{"compound": "Fe8Ti3Mg", "space_group": "R3m, No. 160", "method": "MACE-MPA-0 (machine-learned potential)", "bulk modulus K [GPa]": 153}
{"compound": "CoInS2", "space_group": "P63/mmc, No. 194", "method": "MACE-MPA-0 (machine-learned potential)", "bulk modulus K [GPa]": 45}
{"compound": "Sc4PtAu2Ga", "space_group": "R-3m", "system": "on the lattice of Sc4PtCu2Ga", "method": "r²SCAN", "bulk modulus K [GPa]": 153}
{"compound": "Cs2O", "space_group": "R-3m, No. 166", "system": "on the lattice of Rb2O", "method": "SevenNet-0 (machine-learned potential)", "bulk modulus K [GPa]": 15}
{"compound": "CoFe2ScC", "space_group": "P4/mmm, No. 123", "method": "GGA-PBEsol", "remark": "doubtful: the cell is unstable against strain in DFT", "bulk modulus K [GPa]": 207}
{"compound": "CoMo8", "space_group": "I4/mmm, No. 139", "method": "GGA-PBEsol", "bulk modulus K [GPa]": 268}
{"compound": "Ti3S5Te", "space_group": "P31m, No. 157", "method": "r2SCAN+D3(BJ)", "bulk modulus K [GPa]": 36}
{"compound": "FeBe4Ge", "space_group": "F-43m, No. 216", "system": "on the lattice of Be4FeSi", "method": "GGA-PBEsol", "bulk modulus K [GPa]": 204}
{"compound": "GaHgIr2", "space_group": "Fm-3m, No. 225", "method": "PET-MAD-S 1.6 (machine-learned potential)", "bulk modulus K [GPa]": 198}
{"compound": "La4Y2Si3Se3", "space_group": "C2/m", "method": "PET-OMat-S (machine-learned potential)", "bulk modulus K [GPa]": 59}
{"compound": "enargite-type Cu3PSe4", "method": "GGA-PBEsol", "bulk modulus K [GPa]": 75}
{"compound": "Mg2Pb3Se2Te3", "space_group": "R3m, No. 160", "method": "PET-OMat-S (machine-learned potential)", "bulk modulus K [GPa]": 44}
{"compound": "Ba2AuN", "space_group": "R3m", "method": "MACE-MPA-0 (machine-learned potential)", "bulk modulus K [GPa]": 36}
{"compound": "Al2Te3", "space_group": "I41md", "method": "MACE-MPA-0 (machine-learned potential)", "bulk modulus K [GPa]": 18}
{"compound": "Li2TiBr6", "space_group": "P-31m", "method": "MACE-MPA-0+D3(BJ) (machine-learned potential)", "bulk modulus K [GPa]": 18}
{"compound": "Al9CoRuTa", "space_group": "R3, No. 146", "method": "PET-OMat-S (machine-learned potential)", "bulk modulus K [GPa]": 118}
{"compound": "Pt2PdFe4Mn", "space_group": "Pmmm, No. 47", "method": "MACE-MPA-0 (machine-learned potential)", "bulk modulus K [GPa]": 160}
{"compound": "Pd2Co3Fe3", "space_group": "Fmmm, No. 69", "method": "SevenNet-l3i5 (machine-learned potential)", "bulk modulus K [GPa]": 168}
{"compound": "Cu2Rh", "space_group": "Cmcm, No. 63", "system": "on the lattice of NiCu2", "method": "MACE-MPA-0 (machine-learned potential)", "bulk modulus K [GPa]": 310}
{"compound": "ZnCdLa2P2O2", "space_group": "P-4m2, No. 115", "method": "MACE-MPA-0 (machine-learned potential)", "bulk modulus K [GPa]": 74}
{"compound": "Sc2Pb2S3Po2", "space_group": "P-3m1, No. 164", "method": "r2SCAN+rVV10", "bulk modulus K [GPa]": 38}
{"compound": "Cr5Sc", "space_group": "C2/m, No. 12", "method": "r²SCAN", "bulk modulus K [GPa]": 193}
{"compound": "NiIr3Ge4", "space_group": "Pm, No. 6", "method": "MACE-MPA-0 (machine-learned potential)", "bulk modulus K [GPa]": 159}
{"compound": "CuUBa2O6", "space_group": "I4/m, No. 87", "method": "r²SCAN", "remark": "doubtful: the cell is unstable against strain in DFT", "bulk modulus K [GPa]": 107}
{"compound": "Pt3Zr", "space_group": "I4/mmm, No. 139", "method": "GGA-PBEsol", "bulk modulus K [GPa]": 245}
{"compound": "InGaAl4Bi4P2", "space_group": "Cm", "method": "GGA-PBEsol", "bulk modulus K [GPa]": 50}
{"compound": "Bi2Sr3Se4Te2", "space_group": "R-3m, No. 166", "method": "HSE06+D3(BJ)", "bulk modulus K [GPa]": 46}
{"compound": "kesterite ZnCu2GeS4", "space_group": "I-4, No. 82", "method": "r²SCAN", "bulk modulus K [GPa]": 83}
{"compound": "InTa4C2As", "space_group": "P-6m2, No. 187", "method": "r²SCAN", "bulk modulus K [GPa]": 197}
{"compound": "PtCoSi", "space_group": "P63/mmc, No. 194", "method": "SevenNet-l3i5 (machine-learned potential)", "bulk modulus K [GPa]": 273}
{"compound": "PdNb8", "space_group": "Fmmm, No. 69", "method": "GGA-PBEsol", "bulk modulus K [GPa]": 191}
{"compound": "AuPdSb2", "space_group": "P-3m1, No. 164", "system": "at 2 GPa", "method": "GGA-PBEsol", "bulk modulus K [GPa]": 118}